{"formula": "delafossite CuInO2", "sg": "R-3m", "case": "+3.6% shear strain between [0001] and [1-100]", "xc": "PBEsol", "lowest optical-branch frequency at the BZ center (negative for an imaginary mode) [1/cm]": 124.2}